Formula	Case	Functional	Remark	Local s spin magnetization inside the PAW sphere [electrons]	p-projected spin density integrated over the atomic PAW sphere [electrons]	on-site d spin population (PAW sphere) [electrons]
a-InGaZnO4 (cooling rate 270 K/ps)	Ga atom (neighbours O at 1.79, 1.89 and 1.91 Å; nearest metal Zn at 2.69 Å; 1.82 Å from the defect) with the most spin in its sphere at an O vacancy holding one H (charge 0; as H on metal; the missing O was bonded to 1 In, 1 Ga and 2 Zn; nearest metals Ga at 1.8 Å, Zn at 1.9 Å, Zn at 2.2 Å, In at 2.4 Å and Zn at 3.4 Å)	HSE06 on r²SCAN geometries	a learned potential made the glass; it may ionize in a larger cell; this form is never the stable one in HSE06	0.069	0.072	0.012